Calculated properties

InGaZnO4 (R3m) with W on 11.1% of the Zn sites (1.4×10²¹ cm⁻³), crystal with Ga and Zn in separate layers, periodic array of neutral dopants, at the undoped r2SCAN lattice, site symmetry m, no spin-orbit coupling by HSE06 on r2SCAN geometries (remark: not checked against measurements) => computed mean energy of the majority-spin W d level in the gap (above the valence band edge) 2.63 eV, computed bottom of the majority-spin W d level in the gap (above the valence band edge) 2.60 eV, computed top of the majority-spin W d level in the gap (above the valence band edge) 2.66 eV, filling of the majority-spin W d level in the gap 100 %, share on W of the majority-spin W d level in the gap 71 %